Computed values

The (11-20) surface plane of hexagonal BaCdOPo [P6_3mc, hexagonal] (11.1 Å thick film) was studied in PBEsol, where its surface energy equals 0.3 J/m².

Within r2SCAN+SOC, the (100) surface of CdHg4SeTe4 [Imm2] (9.1 Å film) (remark: doubtful: it includes the strain energy of another functional's geometry) is found to have a surface energy of 0.2 J/m².

Within vdW-DF3-opt1, the (100) surface plane of monoclinic AuAsTe [C2/m, monoclinic] (11.5 Å thick film) (remark: doubtful: it includes the strain energy of another functional's geometry) is found to have a surface energy of 0.6 J/m².

Within LDA, the (110) surface plane of tetragonal Mg3PtAu2 [P4/mmm, tetragonal] (9.0 Å thick film) (remark: doubtful: it includes the strain energy of another functional's geometry) is found to have a surface energy of 1.2 J/m².

Within optB88-vdW, the (010) surface plane of orthorhombic Hf3Zr6N [Cmc2_1, orthorhombic] (8.4 Å thick film) (remark: doubtful: it includes the strain energy of another functional's geometry) is found to have a surface energy of 1.9 J/m².

The (100) surface plane of orthorhombic InTaO4 [Cmmm, orthorhombic] (10.1 Å thick film) was studied in HSE06, where its surface energy equals 2.4 J/m².

The (100) surface plane of orthorhombic ordered CdS0.5Se0.5 [Pmmn, orthorhombic] (3.9 Å thick film) was studied in r2SCAN, where its surface energy equals 0.5 J/m².

The (11-20) surface plane of rhombohedral BaNi3 [R-3m, rhombohedral] (8.1 Å thick film) was studied in r2SCAN (remark: doubtful: the cells may be in different spin or electronic states, so their differences needn't come from the stated change), where its surface energy equals 1.3 J/m².

The (110) surface of LiPdH [P4/mmm] (3.9 Å film) was studied in r2SCAN+SOC (remark: doubtful: it includes the strain energy of another functional's geometry), where its surface energy equals 1.0 J/m².

Within HISS, the (100) surface plane of tetragonal Ti6RhCu [I4/mmm, tetragonal] (10.6 Å thick film) (remark: doubtful: it includes the strain energy of another functional's geometry) is found to have a surface energy of 2.0 J/m².

Within r2SCAN+rVV10, the (100) surface plane of monoclinic LaAuO3 [P2_1/m, monoclinic] (15.3 Å thick film) is found to have a surface energy of 0.9 J/m².

Within PBEsol, the (010) surface plane of orthorhombic ZnSiO3 [Pnc2, orthorhombic] (10.8 Å thick film) is found to have a surface energy of 1.0 J/m².

Within r2SCAN+rVV10, the (11-20) surface plane of rhombohedral CsAcS2 [R3m, rhombohedral] (8.8 Å thick film) is found to have a surface energy of 0.7 J/m².

Within r2SCAN, the (100) surface of NiBiTe [Pmn21] (11.9 Å film) is found to have a surface energy of 0.6 J/m².

Within PBEsol, the (100) surface of Fe3PtNi2 [Pmma] (5.5 Å film) is found to have a surface energy of 2.7 J/m².

Within GAM, the (11-20) surface plane of hexagonal Ba2PdCuP2 [P-6m2, hexagonal] (6.2 Å thick film) (remark: doubtful: it includes the strain energy of another functional's geometry) is found to have a surface energy of 0.6 J/m².

Within HSE12, the (11-20) surface plane of rhombohedral RuRh2Pd [R-3m, rhombohedral] (6.7 Å thick film) (remark: doubtful: it includes the strain energy of another functional's geometry) is found to have a surface energy of 2.4 J/m².

The (100) surface plane of orthorhombic Pt3Si (11.0 Å thick film) was studied in PET-OMat-S (machine-learned potential), where its surface energy equals 1.5 J/m².

Within PBEsol, the (001) surface plane of Al (6.0 Å thick film) is found to have a surface energy of 1.1 J/m². As measured, Al (Fm-3m) has a mean surface energy of 0.98 J/m².

Within HSEsol+SOC, the (100) surface plane of orthorhombic PbSn2Te3 [Immm, orthorhombic] (9.0 Å thick film) (remark: doubtful: it includes the strain energy of another functional's geometry) is found to have a surface energy of 0.3 J/m².

Within TM, the (110) surface plane of tetragonal TaCu2Al [P4/mmm, tetragonal] (10.1 Å thick film) (remark: doubtful: it includes the strain energy of another functional's geometry) is found to have a surface energy of 2.3 J/m².

The (110) surface plane of cubic YB6 [Pm-3m, cubic] (5.8 Å thick film) was studied in r2SCAN+SOC (remark: doubtful: it includes the strain energy of another functional's geometry), where its surface energy equals 2.9 J/m².

Within LDA, the (101) surface plane of tetragonal AgCu9 [P4/mmm, tetragonal] (10.2 Å thick film) (remark: doubtful: it includes the strain energy of another functional's geometry) is found to have a surface energy of 2.1 J/m².

Within HISS, the (010) surface plane of orthorhombic BiAsS3 [Pnma, orthorhombic] (5.7 Å thick film) (remark: doubtful: it includes the strain energy of another functional's geometry) is found to have a surface energy of 0.2 J/m².

Within EAM (force field), the (110) surface plane of orthorhombic Fe5CoPt4 [Pmmm, orthorhombic] (6.5 Å thick film) is found to have a surface energy of 2.3 J/m².

The (001) surface of PtCu [I41/amd] (15.2 Å film) was studied in WC (remark: doubtful: it includes the strain energy of another functional's geometry), where its surface energy equals 2.1 J/m².

Within PET-OMat-S (machine-learned potential), the (110) surface of MgHfIr2 [Fm-3m] (6.7 Å film) is found to have a surface energy of 1.9 J/m².

The (11-20) surface plane of trigonal In3PSb2 [P-3m1, trigonal] (8.0 Å thick film) was studied in r2SCAN (remark: doubtful: it includes the strain energy of another functional's geometry), where its surface energy equals 0.5 J/m².

The (010) surface plane of monoclinic ZrTi5C6 [C2/m, monoclinic] (9.3 Å thick film) was studied in r2SCAN, where its surface energy equals 3.8 J/m².

The (001) surface plane of orthorhombic InNiO3 [Pnma, orthorhombic] (10.2 Å thick film) was studied in LDA (remark: doubtful: it includes the strain energy of another functional's geometry), where its surface energy equals 1.8 J/m².

The (001) surface plane of orthorhombic TaCo2B4 [Immm, orthorhombic] (6.2 Å thick film) was studied in PET-OMat-S (machine-learned potential), where its surface energy equals 2.4 J/m².

Within PBEsol, the (100) surface of TlIn4I5 [Immm] (4.8 Å film) is found to have a surface energy of 0.1 J/m².